{"formula": "C at the Σ5 symmetric tilt grain boundary with [001] tilt axis and (310) GB plane in bcc Ta", "case": "one impurity atom per 1.04 nm²", "xc": "RPBE", "remark": "the same calculation in r2SCAN missed its lab check", "segregation energy from an interstitial site in bulk Ta (negative if bound) (most stable site) [eV]": -0.80}
{"formula": "amorphous indium gallium oxide with an atomic In:Ga ratio of 3:1", "case": "O atom (bonded to 4 In; to 3 In without the defect; 3.70 Å from the defect) at interstitial H (charge -1; as H on metal; nearest metals In at 1.8 Å, In at 2.1 Å, In at 2.3 Å, In at 2.8 Å and In at 3.5 Å)", "xc": "DFT-r2SCAN", "remark": "not checked against measurements; a learned potential made the glass; usually not the lowest form at this charge; without the cell's charged background, about 0.2 eV higher per unit of positive charge; with the core hole its sign may differ", "initial-state O 1s binding-energy shift (relative to its element's mean in the defect-free film) [eV]": -0.15, "initial-state O 1s binding-energy shift (relative to the same atom without the defect) [eV]": 0.13}
{"formula": "(101) surface of α-cristobalite SiO2 with a single-silanol density of 4.9 nm⁻²", "case": "surface O atom (bonded to Si, and to Hf of the adsorbate; 0.3 Å below the adsorbate-free surface's top heavy atom) beside the adsorbed product of the step O-HfCl3* + Me2NNH2 → O-HfCl2(NHNMe2)* + HCl (earlier: HfCl4 binds at O-H and loses Cl as HCl), 0.61 nm⁻² coverage", "xc": "PBEsol ΔSCF on r²SCAN+rVV10 geometries", "remark": "its lab check passed, but had no case like this; the product may have lower forms", "core-level O 1s binding energy (from the vacuum level of the adsorbate-free surface, calibrated to one measured line) [eV]": 536.90, "core-level O 1s binding-energy shift (relative to the substrate's own line) [eV]": -1.04}
{"formula": "hexagonal MoTe2 (2H, P63/mmc) with 6.25% O occupancy of the Te site (1.6×10²¹ O atoms/cm³)", "case": "periodically doped bulk layered solid, neutral dopants, cell held at the pristine r2SCAN+rVV10 size and shape, no spin-orbit interaction", "xc": "HSE06 on r²SCAN+rVV10 geometries", "remark": "not checked against measurements; other states lie between the host-like edges", "computed gap between the doped cell's filled and empty bands (at the sampled k-points) [eV]": 0.500}
{"formula": "COOH on Ir(111) with 2.5 Me-amd nm⁻² preadsorbed", "case": "1.61 nm² cell, Me-amd: N,N'-dimethylacetamidinate", "xc": "r²SCAN+rVV10//rev-vdW-DF2", "remark": "the same calculation in rev-vdW-DF2 missed its lab check on clean surfaces; the clean surface's cell may differ in width", "change in adsorption energy from the clean surface (positive if weaker) [eV]": 0.14}
{"formula": "diamond-cubic Ge", "sg": "No. 227", "case": "substitutional chromium dopant, at the measured lattice, charge -1, spin 3/2, about C3v symmetry, nucleus: Ge with 4 Ge at 2.45 to 2.46 Å, 6.17 Å from the atom with the most spin, mean of 6 alike", "xc": "DFT-HSE06", "remark": "may be spin-contaminated; sensitive to the k-mesh; the isotropic part lacks core polarization", "principal ⁷³Ge hyperfine value (smallest in size) [MHz]": 1.00, "principal ⁷³Ge hyperfine value (middle in size) [MHz]": 1.06, "principal ⁷³Ge hyperfine value (largest in size) [MHz]": 2.13}
{"formula": "splitting of surface-bound CH3C(CH3)CH3 into adsorbed CH3C(CH2)CH3 and one hydrogen adatom on the silicon-terminated (112) face of tetragonal WSi2 precovered with 7.2 nitrogen atoms per square nanometer", "case": "slab cell with a surface area of 1.24 nm²", "xc": "rev-vdW-DF2", "remark": "this method missed its lab check on clean surfaces' barriers; the surface itself rearranges", "activation barrier from the adsorbed reactant [eV]": 1.69, "reverse activation barrier from the separately adsorbed products [eV]": 1.38, "energy of the transition state less that on the clean surface, both relative to the gas [eV]": -0.08}
{"formula": "reaction Rh(C2H4)2(acac)* → Rh(CH3C(O)CHC(CH2)O)(C2H4)2* + H* on Rh(111) precovered with 5.1 C2H5 per nm²", "case": "1.57 nm² cell, acac: acetylacetonate", "xc": "optB88-vdW//rev-vdW-DF2", "remark": "the same calculation in rev-vdW-DF2 missed its lab check on clean surfaces' barriers; the barrier may be too high, as the path starts above the reactants' lowest state; it binds differently on the clean surface", "energy of the transition state less that on the clean surface, both relative to the gas [eV]": 2.53}
{"formula": "amorphous In-Ga-Zn oxide (In:Ga:Zn = 2:1:2)", "case": "28 In atoms, defect-free, quenched sample 7", "xc": "LAK on r²SCAN geometries", "remark": "such values missed their lab check, which had only other elements; a learned potential made the glass", "mean size of the quadrupole coupling C_Q of ¹¹⁵In (over all) [MHz]": 209, "mean size of the quadrupole coupling C_Q of ¹¹⁵In (over the 3 bonded to 4 O) [MHz]": 240, "mean size of the quadrupole coupling C_Q of ¹¹⁵In (over the 9 bonded to 5 O) [MHz]": 227, "mean size of the quadrupole coupling C_Q of ¹¹⁵In (over the 16 bonded to 6 O) [MHz]": 192}
{"formula": "m-HfO2", "case": "tantalum–tin complex (Ta_Hf–Sn_Hf), charge 0, spin 1/2, about C1 symmetry, nucleus: Ta with 7 O at 1.92 to 2.21 Å, part of the defect, 3.45 Å from the atom with the most spin", "xc": "DD-PBE0 on HSE06 geometries", "remark": "transition-metal guests' couplings missed their lab check; this charge is never the stable one; much of the isotropic part may be the PAW potential's error; the PAW potential made test molecules' isotropic parts too large; the orbital term is left out, and may be large; the isotropic part lacks core polarization", "isotropic ¹⁸¹Ta hyperfine coupling a [MHz]": -76.8}
{"formula": "gas-phase proton-transfer reaction WOCl3F + HCl → WOCl4 + HF", "xc": "transition-state theory with Eckart tunneling on CCSD(T)//ωB97X-D3(BJ)", "remark": "the same calculation in ωB97M-V missed its lab check on rates; its basis overbinds saddles with such heavy atoms, so the barrier is probably too low", "log10 of the rate constant in cm³ molecule⁻¹ s⁻¹ (100 °C, high-pressure limit)": -20.5, "log10 of the rate constant in cm³ molecule⁻¹ s⁻¹ (200 °C, high-pressure limit)": -19.1, "log10 of the rate constant in cm³ molecule⁻¹ s⁻¹ (300 °C, high-pressure limit)": -18.1, "log10 of the rate constant in cm³ molecule⁻¹ s⁻¹ (400 °C, high-pressure limit)": -17.4}
{"formula": "a bilayer of BiTeI (I-Bi-Te from the bottom) on BiTeI (Te-Bi-I from the bottom) midway between AbC AbC and AbC BcA stacking", "case": "sites lettered from the bottom, anions in capitals", "xc": "optB86b-vdW", "remark": "not checked against measurements; sensitive to the choice of valence shells", "energy relative to AbC AbC stacking [meV per unit cell]": 19.46, "interlayer spacing between the facing atomic planes [Å]": 3.424}
{"formula": "ZrB2", "sg": "P6/mmm", "case": "AlB2-type structure, in tension along [2-1-10], other stresses relaxed", "xc": "DFT-r2SCAN", "volume change (at 1% tensile strain) [%]": 0.7, "volume change (at 2.5% tensile strain) [%]": 1.7, "volume change (at 5% tensile strain) [%]": 3.5, "volume change (at 7.5% tensile strain) [%]": 5.4, "volume change (at 10% tensile strain) [%]": 7.2}
{"formula": "bare Ag(111) surface", "case": "ordered monolayer of the phosphonic acid C18H39O3P (R-PO(OH)2 → RPO3* + H2, R = octadecyl), Γ = 3.97 molecules nm⁻², 2/cell", "xc": "BEEF-vdW on rev-vdW-DF2 geometries", "remark": "this kind of calculation missed its lab check; such changes were mostly too negative", "change in work function on coating [eV]": 0.69}
{"formula": "the reaction Ti(CH3CH(CH3)O)4* → Ti(CH3CH(CH3)O)3* + CH3CH(CH3)O* on Si-terminated C54-TiSi2(111) precovered with 3.3 N(CH3)2 per nm²", "case": "1.82 nm² cell", "xc": "RPBE//rev-vdW-DF2", "remark": "only an estimate, as no saddle converged; it binds differently on the clean surface", "energy of the transition state less that on the clean surface, both relative to the gas [eV]": 1.44}
{"formula": "H interstitial near the HfO2/GaN(0001) interface", "case": "Ga-face (0001) GaN/amorphous HfO2 interface 1, 1.0 Å on the a-HfO2 side, bonded to 1 O in charge state +1, to 2 Hf in charge state -1", "xc": "DFT-HSE06", "remark": "one site in one model; a metastable level; the H stays a proton, with its electrons on the stack's own atoms; not converged with the cell's size; this method missed its lab check", "transition level above valence band of GaN (0/-1) [eV]": 1.43, "transition level below conduction band of GaN (0/-1) [eV]": 1.78, "transition level above valence band of amorphous HfO2 (0/-1) [eV]": 2.43, "transition level below conduction band of amorphous HfO2 (0/-1) [eV]": 3.12}
{"formula": "wurtzite AlN", "case": "magnesium–beryllium complex (Mg_Al–Be_Al), charge 0, spin 1, about C1 symmetry, nucleus: Al with 4 N at 1.87 to 1.92 Å, 3.79 Å from the atom with the most spin", "xc": "DD-PBE0 on HSE06 geometries", "quadrupole coupling eQVzz/h of ²⁷Al [MHz]": 5.48, "net spin on the atom (in its Voronoi cell) [electrons]": 0.001}
{"formula": "hexagonal La2O3", "sg": "P-3m1", "case": "Ge on La's site, net spin 1 μB at charge 0 and 0 μB at charge -1, in a metastable form at charge -1", "xc": "DFT-HSE06", "remark": "one charge is never the lowest (negative U); one vibration describes it poorly; the host also self-traps holes; such values missed their lab check", "emission width at 0 K (hole capture at charge -1) [eV]": 0.44}
{"formula": "Hhfac adsorbed on Al/Cu-terminated θ-CuAl2(101)", "case": "Hhfac: hexafluoroacetylacetone (enol)", "xc": "rev-vdW-DF2", "zero-point energy change on adsorption [eV]": -0.03, "net Bader charge on the adsorbate [e]": -1.55, "work function change on adsorption (one adsorbate per 1.88 nm²) [eV]": 0.14, "highest harmonic wavenumber of the adsorbate [cm-1]": 3478}
{"formula": "cubic diamond (C)", "case": "substitutional barium dopant, q = -2, no scattering by free electrons or holes", "xc": "PBEsol (partly with r²SCAN force constants) + T-matrix and Boltzmann transport", "remark": "the same calculation in r2SCAN missed its lab check on dopants that give free carriers; from a small supercell, whose images affect the defect strongly", "lattice thermal conductivity at 300 K (1e17 defects/cm³) [W/(m K)]": 2280, "lattice thermal conductivity at 300 K (1e18 defects/cm³) [W/(m K)]": 2110, "lattice thermal conductivity at 300 K (1e19 defects/cm³) [W/(m K)]": 1340, "lattice thermal conductivity at 300 K (1e20 defects/cm³) [W/(m K)]": 381}
{"formula": "corundum (Al2O3)", "case": "nickel interstitial defect, total spin moment of 0 μB in the 0 charge state and 1 μB in the -1 charge state", "xc": "DD-r²SCAN", "remark": "one charge is never the lowest (negative U); such values missed their lab check", "relaxation energy (charge 0, from the geometry of charge -1) [eV]": 1.99, "Huang Rhys factor (charge 0, from the geometry of charge -1)": 55, "effective phonon energy (charge 0, along the 0/-1 configuration coordinate) [meV]": 31, "effective phonon energy (charge -1, along the 0/-1 configuration coordinate) [meV]": 34, "emission width at 0 K (hole capture at charge -1) [eV]": 0.68}
{"formula": "CoAl", "sg": "Pm-3m", "case": "in hydrostatic tension", "xc": "RPBE", "remark": "not checked against measurements", "ideal hydrostatic tensile strength (first peak of the true stress) [GPa]": 28.2, "engineering mean linear strain at the peak stress [%]": 16}
{"formula": "Ti3SiC2", "sg": "No. 194", "case": "bismuth-for-silicon substitution", "xc": "RPBE on r²SCAN geometries", "remark": "not checked against measurements", "solution energy (against bulk Bi and bulk Si) [eV]": 1.33}
{"formula": "CH3CHOH on Ru(0001) with 3.1 Me-amd nm⁻² preadsorbed", "case": "1.59 nm² cell, Me-amd: N,N'-dimethylacetamidinate", "xc": "optB88-vdW//rev-vdW-DF2", "remark": "the same calculation in rev-vdW-DF2 missed its lab check on clean surfaces", "formation energy (against CH4(g), H2O(g) and H2(g)) [eV]": 2.07}